Simulation summary

r²SCAN+D3(BJ) predicts that Zr4N4At3Br (space group Fmm2) has a hole conductivity effective mass (directional harmonic mean) of 0.465 m_0.
DFT (PBEsol) predicts that cesium thallium selenide (CsTlSe) (space group C2/m, #12) has a hole conductivity effective mass (directional harmonic mean) of 1.742 m_0, a GH of 3.67 GPa, an E_VRH of 10.21 GPa, a νH of 0.393 and a polycrystalline longitudinal sound velocity of 1.895 km/s.
TASK predicts that lead aluminum tantalum oxide (Pb₂AlTaO₆) (space group Pmm2, #25) has a hole conductivity effective mass (directional harmonic mean) of 0.565 m_0.
r2SCAN meta-GGA gives K₂RbNaOI₂ (space group I4mm, #107) (remark: doubtful) a hole conductivity effective mass (directional harmonic mean) of 1.762 m_0.